When scheelite-type TcAgO4 [I41/a] is calculated with RPBE (remark: doubtful: it includes the strain energy of another functional's geometry), the ΔE_f is -0.99 eV/atom.
We ran DFT-PBE on Pd2CoFe [Cmmm] and found that its electronic DOS in a window of about ±0.2 eV centered on the Fermi energy is 0.948 states/eV per atom, its average Fermi velocity is 2.930 10⁵ m/s, its spin polarization P close to the Fermi level is -70.59 %, its maximum atom-resolved spin moment is 3.030 Bohr magnetons, its direction-averaged ω_p is 5.962 eV and its ⟨ρλ⟩ (orientational average) is 9.108 10⁻¹⁶ Ω m².